We ran r²SCAN+rVV10 on Ga2TlKTe3 (#10) and found that its modulus of elasticity in shear is 14 GPa and its Young's modulus E is 34 GPa. When Sn3AlLi (#115) is calculated with r²SCAN+rVV10, the modulus of elasticity in shear is 28 GPa and the Young's modulus E is 69 GPa.